bare α-Al2O3(0001), surface Al atom (bonded to 3 O, and to C of the adsorbate; 0.3 Å above the adsorbate-free surface's top heavy atom) beside reacted AlMe2(OiPr) (split into C4H10AlO (on Al and O) and CH3 (on Al)), coverage 0.73 per nm² / r²SCAN ΔSCF on r²SCAN+rVV10 geometries (remark: its lab check passed, but had no case like this; other products may be lower) / Al 2p3/2 binding energy shift relative to the substrate peak 0.58 eV / Al 2p3/2 core-level shift excluding final-state screening, relative to the same line of the substrate 0.31 eV / core-hole screening contribution to the Al 2p3/2 BE shift relative to the substrate signal 0.27 eV